According to r2SCAN, the (110) surface of Ca2Ti2SnO8 (space group C2/m) (5.3 Å film) has a CBM depth below vacuum of 3.43 eV. According to r2SCAN+rVV10+SOC, an isolated sheet of BiAs3S6 (space group P2_1/m, no. 11) (N = 2 layers) has a CBM depth below vacuum of 4.48 eV. At the HSE06 level, the (1 1 0) face of Sc5Co4Ga (space group P4/mmm, no. 123) (t_film = 6.6 Å) shows a calculated bandgap of 0.00 eV. According to PBEsol, a neutral vacancy on the indium sublattice in Sr3RhIn3Sn2 (space group P31m, no. 157) (27-atom supercell, elemental reference states) has a defect formation enthalpy ΔH_f of 1.56 eV. At the PBEsol level, La4ZnAl2 (space group R-3m, no. 166) shows a compression modulus of 42 GPa. According to PBEsol, MgZn2Hg2Se2Te3 (space group P1) has a harmonic average of the effective mass of holes over crystal directions of 0.109 m_e. According to HSEsol+SOC, the (1 0 0) face of FrCdP (space group P4/nmm, no. 129) (t_film = 20.2 Å) has a CBM depth below vacuum of 2.57 eV. At the PET-OMAD-S (machine-learned potential) level, TaNb2Mo3 (space group Amm2, no. 38) shows a VRH shear modulus G of 63.51 GPa, a Hill-averaged Young's modulus of 172.8 GPa, a Hill-averaged Poisson ratio of 0.360, a longitudinal sound velocity v_l (polycrystalline) of 5.118 km s⁻¹, a transverse elastic wave velocity in the polycrystal of 2.394 km s⁻¹ and an elastic Debye temperature θ_D of 316.2 K. According to SOGGA, a neutral Nb vacancy (site 2 of 3) in Nb10Ge7 (space group P-31m) (34-atom cell, Ge-rich) (remark: doubtful: it includes the strain energy of another functional's geometry) has a defect formation enthalpy ΔH_f of 1.47 eV. At the r2SCAN level, a substitutional magnesium impurity at the titanium site (13-fold site) in ZrTi3Ru2 (space group P4/mmm, no. 123) (on 1 of 12 sublattice sites) shows an average DOS within approximately ±0.4 eV of the Fermi level of 0.698 states/eV per atom. According to LDA, a neutral vacancy on the magnesium sublattice in CaMg2S3 (space group Immm, no. 71) (30-atom supercell, elemental reference states) (remark: doubtful: it includes the strain energy of another functional's geometry) has a defect formation enthalpy ΔH_f of 5.72 eV. According to MACE-MPA-0 (machine-learned potential), neutral manganese on the copper site in MnCu2Ga (space group P4/mmm, no. 123) (32-atom supercell, elemental reference states) has a defect formation enthalpy ΔH_f of 0.18 eV.